DFT results

optB88-vdW on rev-vdW-DF2 geometries predicts that an ordered monolayer of the phosphonic acid C4H11O3P (R-PO(OH)2 → RPO3H* + H*, R = butyl, H* on a surface anion) on bare α-Al2O3(0001) (5.11 molecules per nm², 1 per cell) (remark: this kind of calculation missed its lab check; such changes were mostly too negative; protons moved, so the layer isn't quite the equation's product; includes a rearrangement of the surface) has a vacuum level shift ΔE_vac on coating, excluding band bending of -0.16 eV.
BEEF-vdW on rev-vdW-DF2 geometries gives an ordered monolayer of the phosphonic acid C7H9O3P (R-PO(OH)2 → RPO3H* + H*, R = benzyl, H* on a surface anion) on bare wurtzite ZnO(10-10) (2.98 molecules per square nanometre, with 1 in the computational cell) (remark: this kind of calculation missed its lab check; such changes were mostly too negative) a vacuum level shift ΔE_vac on coating, excluding band bending of -0.23 eV.
BEEF-vdW on rev-vdW-DF2 geometries gives an ordered monolayer of the phosphonic acid C4H11O3P (R-PO(OH)2 → RPO3H* + ½ H2, R = butyl) on unmodified tungsten (110) (4.72 molecules per square nanometre, with 1 in the computational cell) (remark: this kind of calculation missed its lab check; such changes were mostly too negative) an overlayer-induced change in work function ΔW of -3.05 eV.
optB88-vdW on rev-vdW-DF2 geometries gives an ordered monolayer of the alcohol C18H38O (R-OH → RO* + ½ H2, R = octadecyl) on unmodified copper (111) (4.55 molecules per square nanometre, with 1 in the computational cell) (remark: this kind of calculation missed its lab check; such changes were mostly too negative; noisy by about 0.05 eV) an overlayer-induced change in work function ΔW of -1.60 eV.
BEEF-vdW on rev-vdW-DF2 geometries predicts that an ordered monolayer of the thiol C18H38S (R-SH → RS* + H*, R = octadecyl, H* on a surface anion) on bare rutile SnO2(110) (3.11 molecules per square nanometre, with 2 in the computational cell) (remark: this kind of calculation missed its lab check; sensitive to the slab's thickness; such changes were mostly too negative) has a vacuum level shift ΔE_vac on coating, excluding band bending of -1.30 eV.
r2SCAN+rVV10 on rev-vdW-DF2 geometries gives an ordered monolayer of the thiol C11H24S (R-SH → RS* + H*, R = undecyl, H* on a surface anion) on unmodified HfO2(-111) in the monoclinic phase (2.29 molecules per square nanometre, with 1 in the computational cell) (remark: this kind of calculation missed its lab check; such changes were mostly too negative) a vacuum level shift ΔE_vac on coating, excluding band bending of -0.77 eV.
rev-vdW-DF2 gives an ordered monolayer of the carboxylic acid C13H23F3O2 (R-COOH → RCOO* + ½ H2, R = 12,12,12-trifluorododecyl) on unmodified ruthenium (0001) (3.17 molecules per square nanometre, with 1 in the computational cell) (remark: this kind of calculation missed its lab check; such changes were mostly too negative) an overlayer-induced change in work function ΔW of -0.21 eV.
optB88-vdW on rev-vdW-DF2 geometries predicts that an ordered monolayer of the carboxylic acid C3H6O2 (R-COOH → RCOO* + ½ H2, R = ethyl) on bare (100) surface of TiN (4.48 molecules per square nanometre, with 2 in the computational cell) (remark: this kind of calculation missed its lab check; such changes were mostly too negative; noisy by about 0.05 eV) has an overlayer-induced change in work function ΔW of 0.15 eV.
r2SCAN+rVV10 on rev-vdW-DF2 geometries gives an ordered monolayer of the sulfonic acid C4H10O3S (R-SO3H → RSO3* + H*, R = butyl, H* on a surface anion) on bare (111) surface of Cu2O (4.84 molecules per square nanometre, with 3 in the computational cell) (remark: this kind of calculation missed its lab check; such changes were mostly too negative; a non-stoichiometric surface may be more stable; not every molecule is bonded to the surface; protons moved, so the layer isn't quite the equation's product; includes a rearrangement of the surface) a vacuum level shift ΔE_vac on coating, excluding band bending of -1.46 eV.
BEEF-vdW on rev-vdW-DF2 geometries gives an ordered monolayer of the phosphonic acid C8H19O3P (R-PO(OH)2 → RPO3H* + H*, R = octyl, H* on a surface anion) on bare rutile TiO2(110) (5.23 molecules per nm², 2 per cell) (remark: this kind of calculation missed its lab check; sensitive to the slab's thickness; such changes were mostly too negative; not every molecule is bonded to the surface; protons moved, so the layer isn't quite the equation's product) a vacuum level shift ΔE_vac on coating, excluding band bending of -1.08 eV.
r2SCAN+rVV10 on rev-vdW-DF2 geometries gives an ordered monolayer of the phosphonic acid C6H7O3P (R-PO(OH)2 → RPO3H* + ½ H2, R = phenyl) on unmodified gold (111) (3.92 molecules per square nanometre, with 2 in the computational cell) (remark: this kind of calculation missed its lab check; such changes were mostly too negative; without the herringbone reconstruction) an overlayer-induced change in work function ΔW of -1.05 eV.
BEEF-vdW on rev-vdW-DF2 geometries predicts that an ordered monolayer of the carboxylic acid C3H6O2 (R-COOH → RCOO* + ½ H2, R = ethyl) on unmodified molybdenum (110) (4.09 molecules per square nanometre, with 2 in the computational cell) (remark: this kind of calculation missed its lab check; such changes were mostly too negative; a carboxylate has bent over, and binds through its carbon too) has an overlayer-induced change in work function ΔW of -0.70 eV.
optB88-vdW on rev-vdW-DF2 geometries gives an ordered monolayer of the thiol C12H10S (R-SH → RS* + H*, R = biphenyl-4-yl, H* on a surface anion) on unmodified WO3(001) in the monoclinic phase (1.84 molecules per square nanometre, with 1 in the computational cell) (remark: this kind of calculation missed its lab check; such changes were mostly too negative; protons moved, so the layer isn't quite the equation's product) a vacuum level shift ΔE_vac on coating, excluding band bending of -1.25 eV.
BEEF-vdW on rev-vdW-DF2 geometries predicts that an ordered monolayer of the silanetriol C10H7F17O3Si (O-H* + R-Si(OH)3 → O-Si(OH)2R* + H2O, R = 1H,1H,2H,2H-perfluorodecyl) on α-quartz SiO2(0001) with 9.7 geminal silanols per nm² (3.25 molecules per nm², 2 per cell) (remark: this kind of calculation missed its lab check; such changes were mostly too negative; the silanes aren't cross-linked) has a vacuum level shift ΔE_vac on coating, excluding band bending of 1.38 eV.
rev-vdW-DF2 gives an ordered monolayer of the alkene C13H26 (Si-H* + R-CH=CH2 → Si-CH2CH2R*, R = undecyl) on Si(111):H (1 H per topmost Si) (3.13 molecules per square nanometre, with 2 in the computational cell) (remark: this kind of calculation missed its lab check; such changes were mostly too negative) a vacuum level shift ΔE_vac on coating, excluding band bending of -0.61 eV.
BEEF-vdW on rev-vdW-DF2 geometries gives an ordered monolayer of the carboxylic acid C13H26O2 (R-COOH → RCOO* + ½ H2, R = dodecyl) on bare Co(0001) (4.76 molecules per nm², 1 per cell) (remark: this kind of calculation missed its lab check; such changes were mostly too negative) an overlayer-induced change in work function ΔW of -1.40 eV.
BEEF-vdW on rev-vdW-DF2 geometries gives an ordered monolayer of the thiol C2H6S (R-SH → RS* + ½ H2, R = ethyl) on unmodified tantalum (110) (4.35 molecules per square nanometre, with 1 in the computational cell) (remark: this kind of calculation missed its lab check; such changes were mostly too negative) an overlayer-induced change in work function ΔW of -2.25 eV.
optB88-vdW on rev-vdW-DF2 geometries predicts that an ordered monolayer of the thiol C4H10S (R-SH → RS* + ½ H2, R = butyl) on unmodified iridium (111) (3.93 molecules per square nanometre, with 1 in the computational cell) (remark: this kind of calculation missed its lab check; such changes were mostly too negative; noisy by about 0.05 eV) has an overlayer-induced change in work function ΔW of -1.95 eV.
rev-vdW-DF2 predicts that an ordered monolayer of the silanetriol C8H20O3Si (O-H* + R-Si(OH)3 → O-Si(OH)2R* + H2O, R = octyl) on 4H-SiC(0001), with one OH on each top Si atom (3.49 molecules per nm², 2 per cell) (remark: this kind of calculation missed its lab check; on the hexagonally stacked one of this polytype's two terraces; such changes were mostly too negative; the silanes aren't cross-linked) has a vacuum level shift ΔE_vac on coating, excluding band bending of 0.47 eV.
rev-vdW-DF2 gives an ordered monolayer of the thiol C8H18S (R-SH → RS* + ½ H2, R = octyl) on unmodified silver (111) (3.97 molecules per square nanometre, with 2 in the computational cell) (remark: this kind of calculation missed its lab check; without the metal adatoms that real thiolates bind; such changes were mostly too negative) an overlayer-induced change in work function ΔW of -0.78 eV.